[r2SCAN+rVV10] tetragonal CuAl₂ (110)/monoclinic Pt₃Si (111̄): W_sep = 3.89 J m-2, shortest interfacial contact distance = 2.43 angstrom, work function difference (film minus the substrate) = -0.954 eV
[r2SCAN+rVV10] P21/m HfTe3(001) on Fm-3m Cu(110), fit 2: W_sep = 1.32 J m-2, shortest interfacial contact distance = 2.56 angstrom, work function difference (film minus the substrate) = 0.545 eV
[r2SCAN+rVV10] tetragonal W₅Si₃ (110)/orthorhombic Ag₃AsS₄ (010) (remark: this method failed a lab check: work of separation): W_sep = 2.81 J m-2
[r2SCAN+rVV10] tetragonal Hf₃Te₂ (001)/orthorhombic Pd₂B (010): W_sep = 0.949 J m-2, shortest interfacial contact distance = 2.63 angstrom, work function difference (film minus the substrate) = -0.567 eV